DFT results

Formula; Symmetry; System; Theory; Calculated lowest direct bandgap [eV]
Hg3Zn2Te5 (mercury zinc telluride); No. 160; (11-20) facet, 4.5 Å slab; r2SCAN; 1.933
BeZnS2 (beryllium zinc sulfide); -; (010)-oriented film, t_film ≈ 12 Å, surface ∥ parent {10-10}_hex; HSEsol; 4.297